When a (10$\bar{1}$0)-oriented surface of La$_3$AlVS$_7$ (#173) (S-terminated, with S and La beneath, from the bulk band edges) is calculated with r2SCAN, the IP is 4.8 eV.
When a defect pair of a C-site vacancy and a Cl atom occupying a C lattice site in 4H-silicon carbide is calculated with r2SCAN (remark: Cl_C–v_C(+5) may not be converged), the pairing energy ($\mathrm{Cl_{C}}^{•••}$ + $\mathrm{V_{C}}^{••}$ ⇌ ($\mathrm{Cl_{C}}$–$\mathrm{V_{C}}$)$^{•••••}$, positive if bound) is -1.88 eV.
When a vacancy of In next to a vacancy of O in bixbyite In2O3 (Ia-3) is calculated with HSE06 (remark: the host may rearrange around v_In–v_O(+2)), the pairing energy ($\mathrm{V_{In}}^{×}$ + $\mathrm{V_{O}}^{••}$ ⇌ ($\mathrm{V_{In}}$–$\mathrm{V_{O}}$)$^{••}$, positive if bound) is 1.33 eV.
We ran r2SCAN with HSE06 band edges on a Cl atom occupying an O lattice site in wolframite-type indium tantalate (site 4g at 0.24 0.12 0.6) and found that its zero-phonon line for hole capture in charge state 0 is 4.52 eV, its lattice reorganization energy λ (h⁺ capture, initial q = 0) is 1.04 eV, its mean energy of the phonons coupled to hole capture by a centre of charge 0 is 67 meV, its lower limit of the Huang-Rhys parameter for hole capture at q = 0 is 15.5, its classical barrier height E$_b$ for nonradiative h⁺ capture at q = 0 is 2.92 eV and its emission maximum assuming radiative hole capture by a center of charge 0 is 3.48 eV.
We ran HSE06 on the (010) surface of Cu3Sn(PO4)4 (Pm) (ending in 2 O over CuSnP2O4, from the bulk band edges) and found that its EA is 7.7 eV.
When a N interstitial in InGa$_3$N$_4$ (#8) is calculated with r2SCAN with HSE06 band edges, the zero-phonon line for hole capture in charge state 0 is 1.74 eV, the lattice reorganization energy λ (h⁺ capture, initial q = 0) is 0.75 eV, the mean energy of the phonons coupled to hole capture by a centre of charge 0 is 90 meV, the lower limit of the Huang-Rhys parameter for hole capture at q = 0 is 8.4, the classical barrier height E$_b$ for nonradiative h⁺ capture at q = 0 is 0.33 eV and the emission maximum assuming radiative hole capture by a center of charge 0 is 1.00 eV.
When a (001)-oriented surface of PbTe$_3$ (#129) (terminated by 2 Te, with Pb beneath) is calculated with r2SCAN+rVV10, the WF is 5.0 eV.
When a N atom occupying an O lattice site in Rb$_5$LiO$_2$Te (#123) (in the growth that favours it most) is calculated with r2SCAN+rVV10 with HSE06 band edges, the formation energy with the Fermi level at midgap is 2.81 eV.
When a Ho atom occupying a Ca lattice site in γ-calcium orthogermanate (site 4c at 0.22 0.25 0.49, in the growth that favours it most) is calculated with r2SCAN with HSE06 band edges (remark: further charges may be stable), the formation energy with the Fermi level at midgap is -0.69 eV.
When a F atom occupying an O lattice site in Sr$_3$P$_6$O$_6$N$_8$ (#147) is calculated with r2SCAN with HSE06 band edges (remark: further charges may be stable), the trap level E$_t$ − E$_v$ (+/-) is 3.04 eV and the trap depth E$_c$ − E$_t$ (+/-) is 2.97 eV.
When Se vacancy in HgZn2Se3 (Cc) (site 4a at 0.14 0.09 0.4) is calculated with DD-RSH-CAM, the trap level E$_t$ − E$_v$ (2+/0) is 0.93 eV and the trap depth E$_c$ − E$_t$ (2+/0) is 0.95 eV.
When a neutral O-site vacancy (on the site with bonds of Hf 2.14, Hf 2.16, Hf 2.24, Hf 2.25 Å) in monoclinic hafnium oxide (q = 0) is calculated with CCSD(T) embedded in RPA+ (remark: this method missed its lab check), the E$_{form}$ vs. ½ O$_2$(g) is 7.07 eV.